DFT (r2SCAN) gives a substitutional tellurium impurity at the sulfur site (Te_S) (next to 2 Al) in monoclinic AcAlS3 in C2/m, no. 12 (1 in 18) a substitution energy E_sub of 2.12 eV.

DFT (r2SCAN) predicts that a substitutional zirconium impurity at the tungsten site (Zr_W) in orthorhombic WPt2 in Immm, no. 71 (1 in 9) has a substitution energy E_sub of -2.20 eV.

OFR2 predicts that a substitutional bismuth impurity at the hafnium site (Bi_Hf) in tetragonal Co2HfSi2 in I4/mmm, no. 139 (1 in 5) (remark: doubtful: it includes the strain energy of another functional's geometry) has a substitution energy E_sub of 4.52 eV.

DFT (r2SCAN) gives a substitutional antimony impurity at the iridium site (Sb_Ir) in rhombohedral Ca4IrO6 in R-3c, no. 167 (1 in 4) (remark: doubtful) a substitution energy E_sub of -2.30 eV.

DFT (PBEsol) predicts that a substitutional chlorine impurity at the sulfur site (Cl_S) (site 4 of 4) in trigonal W3MoS4Se2Te2 in P3m1, no. 156 (1 in 16) (remark: doubtful: it includes the strain energy of another functional's geometry) has a substitution energy E_sub of 1.52 eV.

optB88-vdW gives a substitutional aluminum impurity at the silicon site (Al_Si) in orthorhombic TiSi2C3 in Imm2, no. 44 (1 in 10) (remark: doubtful: it includes the strain energy of another functional's geometry) a substitution energy E_sub of 1.12 eV.

PET-OMat-S (machine-learned potential) gives a substitutional chromium impurity at the iron site (Cr_Fe) (next to 3 Fe and 5 Si) in trigonal Fe2Si in P-3m1, no. 164 (1 in 24) a substitution energy E_sub of 0.57 eV.

MS1 predicts that a substitutional zirconium impurity at the scandium site (Zr_Sc) (4-fold site) in rhombohedral CaMgSc4O8 in R3m, no. 160 (1 in 16) (remark: doubtful: it includes the strain energy of another functional's geometry) has a substitution energy E_sub of 1.98 eV.